Computed values

Calculations on a neutral silicon vacancy defect (site 1 of 3) in Ti2Si3C5 (space group P3m1, no. 156) (30-atom cell) with r²SCAN yield an avg. 1NN radial relaxation around the defect (+ outward, − inward) of 0.421 Å and a maximum host-atom displacement of 0.478 Å.

With GGA-PBE, we obtain for a neutral boron vacancy defect in cubic boron monoarsenide (space group F-43m, no. 216) (54-atom cell) an avg. 1NN radial relaxation around the defect (+ outward, − inward) of -0.026 Å and a maximum host-atom displacement of 0.026 Å.

With GGA-PBE, we obtain for a neutral chromium vacancy defect (site 1 of 3) in rhombohedral dichromium triselenide (space group R-3, no. 148) (30-atom cell) an avg. 1NN radial relaxation around the defect (+ outward, − inward) of 0.002 Å and a maximum host-atom displacement of 0.198 Å.

With GGA-PBEsol, we obtain for a neutral copper vacancy defect (next to 4 Cu and 4 Ni) in NiCu2Al (space group F-43m, no. 216) (32-atom cell) an avg. 1NN radial relaxation around the defect (+ outward, − inward) of -0.088 Å and a maximum host-atom displacement of 0.105 Å.

Calculations on a neutral cadmium vacancy defect (site 5 of 5) in Cd5Zn2SSe6 (space group R3m, no. 160) (42-atom cell) with r²SCAN yield an avg. 1NN radial relaxation around the defect (+ outward, − inward) of -0.219 Å and a maximum host-atom displacement of 0.252 Å.

Calculations on a neutral bismuth-on-tellurium antisite in ScBiO2Te (space group Fmm2, no. 42) (under -2% of biaxial strain in the (110) plane (on the ordered crystal's own axes), 25-atom cell) with GGA-PBEsol yield an avg. 1NN radial relaxation around the defect (+ outward, − inward) of -0.006 Å and a maximum host-atom displacement of 0.038 Å.

Calculations on a neutral hafnium-on-antimony antisite in SrHfSb2Te2 (space group P4mm, no. 99) (24-atom cell) with r²SCAN yield an avg. 1NN radial relaxation around the defect (+ outward, − inward) of 0.045 Å and a maximum host-atom displacement of 0.555 Å.

With PBE+D3(BJ), we obtain for a neutral tin vacancy defect (next to 6 S) in ordered SnMoS3.5Se0.5 (space group Pm, no. 6) (24-atom cell) an avg. 1NN radial relaxation around the defect (+ outward, − inward) of -0.068 Å and a maximum host-atom displacement of 0.226 Å.